DFT results

Task: estimate the PBE+D3(BJ) result for ZrBr$_4$ (zirconium tetrabromide) (P2/c).
Answer: average Br nearest-neighbor distance 2.570 Å